When a Ti dopant on a Hf site (Ti_{Hf}) in HfSb (space group P2_13) (1 in 16) is calculated with DFT (r2SCAN), the a is 5.599 Å, the average bond length at the dopant site (13 nearest neighbors) is 3.185 Å and the change in cell volume per atom is -0.605 %.
When Ag substituting for Hg in Ca2HgSn (space group Fm-3m) (1 in 8) is calculated with DFT (r2SCAN), the a is 7.617 Å, the average bond length at the dopant site (8 nearest neighbors) is 3.266 Å and the change in cell volume per atom is -1.181 %.
When a Ni dopant on a Sn site (Ni_{Sn}) in Pd2Sn (space group Pnma) (1 in 8) is calculated with DFT-PBEsol, the a is 5.601 Å, the unit cell dimension b is 4.217 Å, the c is 8.129 Å, the average bond length at the dopant site (10 nearest neighbors) is 2.708 Å and the change in cell volume per atom is -2.625 %.
When La14YAl (space group P4/mmm) is calculated with DFT (r2SCAN), the a is 7.356 Å and the c is 10.34 Å.
We ran r2SCAN+D3(BJ) on a Bi dopant on a Hf site (Bi_{Hf}) (site 1 of 2) in TiHf2TaSe8 (space group P2/m) (1 in 4) and found that its a is 6.402 Å, its unit cell dimension b is 3.693 Å, its c is 12.25 Å, its average bond length at the dopant site (6 nearest neighbors) is 2.793 Å and its change in cell volume per atom is 2.272 %.
We ran DFT (r2SCAN) on RuSi4P4 (space group P1) and found that its a is 4.952 Å, its unit cell dimension b is 5.652 Å and its c is 6.180 Å.
We ran DFT (r2SCAN) on a vanadium dopant on a Nb site in Zr3Ti2NbN6 (space group P3m1) (1 in 4) and found that its a is 3.139 Å, its c is 15.37 Å and its change in cell volume per atom is -0.437 %.
We ran DFT (r2SCAN) on Ti2IrNiCu2Al2 (space group P-4m2) and found that its a is 4.231 Å and its c is 6.002 Å.
We ran DFT-PBEsol on W substituting for Pt (4-fold site) in Pt2Si (space group P31m) (1 in 18) and found that its a is 6.505 Å, its c is 3.532 Å, its average bond length at the dopant site (4 nearest neighbors) is 2.500 Å and its change in cell volume per atom is 0.669 %.
We ran DFT (r2SCAN) on a Rh dopant on a Co site (Rh_{Co}) (6-fold site) in Sc3Co2In4 (space group P-6) (1 in 6) and found that its a is 7.723 Å, its c is 3.366 Å, its average bond length at the dopant site (6 nearest neighbors) is 2.696 Å and its change in cell volume per atom is 1.015 %.
We ran DFT (r2SCAN) on MgCu2SiS2Se2 (space group Fmm2) and found that its a is 7.813 Å, its unit cell dimension b is 7.833 Å and its c is 10.54 Å.
When Cs2NiCl5 (space group I4mm) is calculated with hybrid DFT (HSE06), the a is 7.407 Å, the c is 10.10 Å, the theoretical density is 3.009 g/cm3, the mean NN distance is 2.582 Å and the shortest interatomic distance is 2.212 Å.